First-principles data

Q: What does r2SCAN+SOC give for MgNb2Ir2 [P4/mbm, tetragonal]?
A: The density of states N(E) averaged over approximately EF ± 0.2 eV is 0.608 states/eV per atom.

Q: What does r²SCAN give for YSc2Cu (110) [Cmcm, orthorhombic] (4.2 Å thick film)?
A: The density of states N(E) averaged over approximately EF ± 0.2 eV is 1.521 states/eV per atom.

Task: estimate the PBEsol result for a (11-20)-oriented slab of IrCu3Al6 (t ≈ 8 Å, outermost Al atoms replaced with Ga).
Answer: density of states N(E) averaged over approximately EF ± 0.2 eV 0.273 states/eV per atom

Q: What does PBEsol give for Nb2Al3 (100) [C2/m, monoclinic] (10.4 Å thick film)?
A: The density of states N(E) averaged over approximately EF ± 0.2 eV is 0.528 states/eV per atom.

Q: What does TM give for Hf5N4 [R-3m, rhombohedral]?
A: The density of states N(E) averaged over approximately EF ± 0.2 eV is 0.477 states/eV per atom.

Q: What does OFR2 give for BaRhIrSn2 [I-4m2, tetragonal]?
A: The density of states N(E) averaged over approximately EF ± 0.2 eV is 0.408 states/eV per atom.

Task: estimate the PBEsol result for CaPb [P4/mmm].
Answer: density of states N(E) averaged over approximately EF ± 0.2 eV 0.381 states/eV per atom

Task: estimate the HSE06 result for the (010) surface of KRuPb2O6 [P21/c] (9.4 Å film).
Answer: density of states N(E) averaged over approximately EF ± 0.2 eV 0.065 states/eV per atom and largest single-site spin moment (m_max) 1.513 μ_B

Task: estimate the HISS+SOC result for a (001)-oriented slab of WMoIrAg (around 10 Å in thickness, indices relative to the ordered structure's axes, outermost Mo exchanged for Ru).
Answer: density of states N(E) averaged over approximately EF ± 0.2 eV 0.568 states/eV per atom

Task: estimate the HSE06 result for ScPtIn2 (001) [Cmcm, orthorhombic] (15.1 Å thick film).
Answer: density of states N(E) averaged over approximately EF ± 0.2 eV 0.339 states/eV per atom

Task: estimate the PBEsol result for the (110) surface of Mn2Fe3Co2 [C2/m] (11.4 Å film).
Answer: density of states N(E) averaged over approximately EF ± 0.2 eV 1.363 states/eV per atom, degree of spin polarisation around EF -2.26 % and largest single-site spin moment (m_max) 2.519 μ_B

Task: estimate the PBEsol result for ordered NbW0.5Mo0.5 (110) [P4/mmm, tetragonal] (9.0 Å thick film).
Answer: density of states N(E) averaged over approximately EF ± 0.2 eV 0.906 states/eV per atom